Calculations on SrPbTi2O6 (P4/mmm) (-2.4% biaxial strain in the (001) plane) with PET-OMAD-S (machine-learned potential) yield an energy relative to the unstrained cell of 16.04 meV/atom and a mean in-plane stress, positive in tension of -9.458 GPa.
Calculations on hexagonal close-packed Lu (-2.25% uniaxial strain along [0001], other dimensions held) with GGA-PBE (remark: doubtful) yield an energy relative to the unstrained cell of 5.180 meV/atom.
Calculations on tantalum vanadium oxide (Ta3VO10) (Pm, #6) (-1% uniaxial strain along [010]) with GGA-PBE yield an energy relative to the unstrained cell of 1.045 meV/atom and a uniaxial stress, positive in tension of -2.216 GPa.
Calculations on ordered MgSn0.5Ge0.5O3 (Cm, #8) (+0.8% biaxial strain in the (100) plane) with GGA-PBEsol yield an energy relative to the unstrained cell of 0.802 meV/atom and a mean in-plane stress, positive in tension of 1.551 GPa.
Calculations on high quartz (O2Si) (+1.2% shear strain between [0001] and [11-20]) with vdW-DF2 yield an energy relative to the unstrained cell of -0.029 meV/atom and a shear stress of -0.076 GPa.
With GGA-PBEsol, we obtain for ordered W0.5Mo0.5O3 (P4mm, #99) (+2% biaxial strain in the (001) plane) an energy relative to the unstrained cell of 14.29 meV/atom and a mean in-plane stress, positive in tension of 8.331 GPa.
With GGA-PBE, we obtain for ordered Sc0.75In0.25N (P-43m, #215) (+1% biaxial strain in the (111) plane) an energy relative to the unstrained cell of 2.094 meV/atom and a mean in-plane stress, positive in tension of 2.337 GPa.
Calculations on a two-dimensional (2D) nanosheet of tin magnesium oxide (SnMgO2) (-3% uniaxial strain along a shortest lattice vector) with GGA-PBE yield an energy relative to the unstrained cell of 3.124 meV/atom and a uniaxial stress, positive in tension of -0.822 N/m.
Calculations on cobalt platinum nickel silicide (CoPt3Ni4Si8) (Cm, #8) (-1.5% uniaxial strain along [001], other dimensions held) with SevenNet-0 (machine-learned potential) yield an energy relative to the unstrained cell of 1.998 meV/atom and a uniaxial stress, positive in tension of -3.223 GPa.
Calculations on ordered In0.5Ga0.25Al0.25Sb (Pmm2, #25) (+3% uniaxial strain along [010]) with GGA-PBEsol yield an energy relative to the unstrained cell of 5.168 meV/atom and a uniaxial stress, positive in tension of 1.769 GPa.
Calculations on L12 FePd3 (Pm-3m, #221) (+1.2% biaxial strain in the (001) plane) with MEAM (force field) yield an energy relative to the unstrained cell of 1.797 meV/atom and a mean in-plane stress, positive in tension of 1.640 GPa.
With MACE-MPA-0 (machine-learned potential), we obtain for AsCl2CsSr2 (P-6m2, #187) (+0.75% shear strain between [0001] and [1-100]) an energy relative to the unstrained cell of 0.047 meV/atom and a shear stress of 0.057 GPa.
Calculations on Pd2NiPtGe4 (Pm) (-2.4% biaxial strain in the (001) plane) with SevenNet-0 (machine-learned potential) yield an energy relative to the unstrained cell of 6.526 meV/atom and a mean in-plane stress, positive in tension of -2.738 GPa.
Calculations on a two-dimensional (2D) nanosheet of zirconium molybdenum oxide (ZrMo2O8) (+0.5% biaxial strain in its plane) with r²SCAN yield an energy relative to the unstrained cell of 0.162 meV/atom and a mean in-plane stress, positive in tension of 0.433 N/m.
With DFT-LDA, we obtain for wurtzite InSb (P63mc) (+3% biaxial strain in the (11-20) plane) an energy relative to the unstrained cell of 16.13 meV/atom and a mean in-plane stress, positive in tension of 2.521 GPa.
Calculations on Ge2Si3Sn (P3m1, #156) (+3.6% biaxial strain in the (0001) plane, other dimensions held) with GGA-PBEsol yield an energy relative to the unstrained cell of 30.30 meV/atom and a mean in-plane stress, positive in tension of 5.389 GPa.
Calculations on BaSrTi2O6 (P4/mmm) (-0.5% uniaxial strain along [001]) with PET-OMat-S (machine-learned potential) yield an energy relative to the unstrained cell of 0.256 meV/atom and a uniaxial stress, positive in tension of -1.257 GPa.
Calculations on Nb6CN2 (P-3m1) (-1% biaxial strain in the (0001) plane) with r²SCAN yield an energy relative to the unstrained cell of 3.826 meV/atom and a mean in-plane stress, positive in tension of -4.130 GPa.
With CHGNet 0.3.0 (machine-learned potential), we obtain for Si3Ge5 (P-43m) (+0.5% biaxial strain in the (001) plane) an energy relative to the unstrained cell of 0.055 meV/atom and a mean in-plane stress, positive in tension of 0.048 GPa.
Calculations on Sn2SiGe3 (P3m1) (-1.5% biaxial strain in the (0001) plane) with r²SCAN yield an energy relative to the unstrained cell of 6.280 meV/atom and a mean in-plane stress, positive in tension of -2.465 GPa.
Calculations on manganese oxide (MnO) (R-3m, #166) (-1% biaxial strain in the (0001) plane) with GGA-PBE yield an energy relative to the unstrained cell of 1.829 meV/atom and a mean in-plane stress, positive in tension of -2.630 GPa.
Calculations on N8Si3Zr3 (R3, #146) (+2.4% biaxial strain in the (0001) plane) with GGA-PBEsol yield an energy relative to the unstrained cell of 11.84 meV/atom and a mean in-plane stress, positive in tension of 6.251 GPa.
Calculations on BrC2Y3 (P-3m1, #164) (+1.5% biaxial strain in the (0001) plane) with DFT-LDA yield an energy relative to the unstrained cell of 5.821 meV/atom and a mean in-plane stress, positive in tension of 3.340 GPa.
Calculations on Mg6SnZnSe8 (C2/m) (-1% biaxial strain in the (001) plane) with MACE-MPA-0 (machine-learned potential) yield an energy relative to the unstrained cell of 1.584 meV/atom and a mean in-plane stress, positive in tension of -1.189 GPa.